Calculated properties

Pb2GeSiO8 (Cmm2) (under biaxial strain of +0.5% in the (010) plane) was studied in DFT-PBEsol, where its maximum distance from Ge to its first-shell neighbors equals 1.995 angstrom and its ε⊥ (normal to the (010) plane) equals -0.196 %.